DFT results

At the DFT-PBEsol level, the band of the rock of CH3 bonded to Si (the highest in wavenumber of 3 such; 3 modes per cell) at the reacting site before the step O-SiMe3* + ZnEt2 → O-ZnEt* + SiMe3Et (earlier: SiMe3(NMe2) binds at O-H and loses NMe2 as HNMe2) on α-cristobalite SiO2(101) surface with 4.9 single silanol groups per nm² (simulation cell of 1.6 nm²) (remark: not checked against measurements) shows an infrared intensity (per cell, field normal to the surface) of 48 km/mol. According to DFT-PBEsol, the band of the wag of GeH2 bonded to two Ge (mixed with the bend of SiH bonded to Ge and two Si; one mode per cell) at the reacting site after the step Ge2H6(g) → Ge2H5* + H* (at the two atoms of one dimer (bare Si and bare Ge)) on otherwise H-terminated Si(001)-2×1 (simulation cell of 2.4 nm²) (remark: not checked against measurements; the product may have lower forms; rough, from few k-points) has an infrared intensity (per cell, summed over both in-plane directions) of 370 km/mol.